DFT results

## boron phosphide (001) covered by silver
r2SCAN with HSE06 band edges results
remark: this method failed a lab check: a barrier's change between two contacts on one III–V crystal; this method failed a lab check: a barrier's change between two nitrides or other such compounds on Si or Ge
electron barrier: 1.27 eV
hole barrier: 0.680 eV

## indium oxide (01−12) (corundum type)–rhodium (001) interface
r2SCAN+rVV10 results
remark: this method failed a lab check: a work of adhesion's change between two substrates
work of separation: 2.19 J/m²
work of adhesion (at most twice the metal's surface energy): 2.19 J/m²
contact angle: 107 degrees

## Ta$_4$CN$_3$ (P-6m2)
r2SCAN results
remark: the crystal is unstable
energy given off on taking up solid Al: 3.43 eV per Al atom

## Al-ended 211 MAX-structured Ti$_2$AlN (0001)–tungsten (110) interface
r2SCAN+rVV10 results
work of separation: 4.84 J/m²
work of adhesion (at most twice the metal's surface energy): 4.84 J/m²
contact angle: 76.3 degrees
spacing: 2.17 Å

## Co$_2$MnSi (110)/magnesium orthogermanate (110)
r2SCAN+rVV10 with HSE06 band edges results
remark: this method failed a lab check: a barrier's change between two metals on one substrate
electron barrier: 1.96 eV
hole barrier: 3.29 eV

## Pm-3n W(100) on P63mc AlN(10-10)
r2SCAN+rVV10 results
remark: this method failed a lab check: work of separation
work of separation: 3.14 J/m²

## H-phase Ti$_2$AlN
r2SCAN results
density: 4.34 g/cm³
energy above competing phases: -41 meV/atom
cohesive energy: 5.73 eV/atom
states at Fermi level: 0.46 per eV per atom
experiment: density = 4.3 g/cm³ (hexagonal H phase, calculated from lattice parameters)

## strontium telluride (100) on top of cubic lanthanum aluminate (100)
r2SCAN+rVV10 with HSE06 band edges results
valence offset (film less substrate): 1.94 eV
conduction offset (film less substrate): -0.734 eV